Computed values

With HSE06 on r2SCAN+rVV10 geometries, we obtain for polar Pca2₁ ZrO₂ containing Zn on 3.12% of cation sites together with compensating O-site vacancies on 1.56% of O sites (in-plane lattice fixed to the polar phase's (111) plane at -2% biaxial strain, most stable orientation of this phase, one Zr₃₁ZnO₆₃ special quasirandom structure) (remark: not checked against measurements) a calculated band gap (counting any defect levels) of 5.07 eV.
With HSE06 on r2SCAN+rVV10 geometries, we obtain for Be and Si co-doped wurtzite AlN (25% and 25% of cation sites, respectively) (zero stress, single Al₂₄Be₁₂Si₁₂N₄₈ SQS, lowest-energy unconstrained switching path found, 48 f.u. reversed) a calculated band gap (at the transition state) of 4.87 eV.
Calculations on layered h-AlN (constrained flat) with 18.8 cat.% Be and charge-compensating nitrogen vacancies (6.25% of N sites) (fully relaxed, single Al₃₉Be₉N₄₅ SQS) with HSE06 on r2SCAN+rVV10 geometries (remark: this method missed its lab check) yield a calculated band gap (counting any defect levels) of 2.61 eV.
With PBEsol, we obtain for a rutile cell of 12 TiO₂ formula units in which 4 Zn and 8 Sb occupy Ti sites (energetically most favorable arrangement found, stress-free cell (P42/mnm)) (remark: not checked against measurements) a calculated band gap of 0.79 eV.
With HSE06 on r2SCAN+rVV10 geometries, we obtain for polar Pca2₁ HfO₂ containing Ba on 6.25% of cation sites together with compensating O-site vacancies on 3.12% of O sites ((001)-oriented film at -2% biaxial strain, single Hf₃₀Ba₂O₆₂ special quasirandom structure) (remark: not checked against measurements) a calculated band gap (counting any defect levels) of 5.49 eV.
Calculations on Ca-doped monoclinic Hf₀.₇₅Zr₀.₂₅O₂ (P21/c) with Ca on 3.12% of cation sites and charge-compensating vacancies on 1.56% of O sites (fully relaxed, single Hf₂₃Zr₈CaO₆₃ SQS) with LDA (remark: not checked against measurements) yield a calculated band gap (counting any defect levels) of 3.66 eV.
Calculations on ZrO₂ in the tetragonal P42/nmc phase with 12.5% lanthanum and 6.25% tungsten substitution on the cation sublattice (fully relaxed, single Zr₂₆La₄W₂O₆₄ SQS) with HSE06 (remark: not checked against measurements; the tetragonal cell is distorted, and is tetragonal only on average) yield a calculated band gap (counting any defect levels) of 4.64 eV.
Calculations on Li and V co-doped wurtzite AlN (12.5% and 12.5% of cation sites, respectively) (zero stress, single Al₃₆Li₆V₆N₄₈ SQS, lowest-energy unconstrained switching path found, 48 f.u. reversed) with HSE06 on r2SCAN+rVV10 geometries (remark: a structure wasn't relaxed in its final electronic state; a structure has almost no gap, so the k-mesh may be too coarse) yield a calculated band gap (at the transition state) of 0.91 eV.